crystal & space group & system & functional & result \\
\hline
InAsO4 & P21/c & - & r2SCAN meta-GGA & modulus of rigidity (Hill average) 105.4 GPa; Young's modulus E in the Hill approximation 268.4 GPa; Hill-averaged Poisson ratio 0.273; aggregate compressional wave velocity V$_{P}$ 7.203 km s⁻¹; transverse acoustic velocity v$_{T}$ in polycrystalline form 4.024 km s⁻¹ \\
tetragonal AuNb$_{8}$ & I4/mmm & - & r2SCAN+D3(BJ)-ATM & density of states within about 0.2 eV of the Fermi energy 0.844 states/eV per atom \\
trigonal Mn$_{2}$TiSe$_{6}$ & P$\bar{3}$m1 & P = 4 GPa & rev-vdW-DF2 & total magnetic moment per atom 0.58 Bohr magnetons per atom \\
Ga4Si2TeSe & I-4 & - & HSE06 hybrid DFT & unit-cell parameter a 5.805 angstrom; c-axis lattice parameter 11.67 angstrom; mass density 4.574 g/cm3; mean nearest-neighbor separation 2.458 angstrom; shortest Si nearest-neighbour distance 2.390 angstrom; maximum first-shell bond length around silicon 2.410 angstrom \\